DFT results

reaction Ru(cymene)(chd)* → Ru(cyclo[C(CH(CH3)2)CHCHC(CH2)CHCH])(chd)* + H* on Ru(0001) precovered with 5.7 NH per nm², 1.59 nm² cell, chd: 1,3-cyclohexadiene, cymene: p-cymene | harmonic transition-state theory on RPBE//rev-vdW-DF2 (remark: any barrier to entering the layer is left out; may be too fast, as any rise to the separated fragments isn't counted) | log10 γ (reaction probability per gas-phase collision with the surface, no blocking by the layer, 300 °C): -25.7
the reaction MoCl5* → MoCl4* + Cl* on Mo(110) precovered with 10.7 O per nm², 1.12 nm² cell | harmonic transition-state theory on RPBE//rev-vdW-DF2 (remark: the layer has a lower arrangement that the search missed; the layer rearranges into a higher form than its reference, and a lower one may exist; further bonds break past the saddle) | log10 γ (reaction probability per gas-phase collision with the surface, no blocking by the layer, 300 °C): -9.2
dissociation of adsorbed N2H4 into 2 adsorbed NH2 on Rh(111) with 4.0 preadsorbed NH per nm², 1.01 nm² cell | harmonic transition-state theory on rev-vdW-DF2 (remark: this method missed its lab check on clean surfaces' barriers; any barrier to entering the layer is left out) | log10 γ (reaction probability per gas-phase collision with the surface, no blocking by the layer, 300 °C): 0.0
reaction Cu(hfac)2* → Cu(hfac)* + hfac* on Al-terminated θ-CuAl2(001) precovered with 1.1 hfac per nm², 1.83 nm² cell, hfac: hexafluoroacetylacetonate | harmonic transition-state theory on rev-vdW-DF2 (remark: this method missed its lab check on clean surfaces' barriers; the layer rearranges into a higher form than its reference, and a lower one may exist; only an estimate, as no saddle converged; may be too fast, as any rise to the separated fragments isn't counted) | log10 γ (reaction probability per gas-phase collision with the surface, no blocking by the layer, 300 °C): 0.0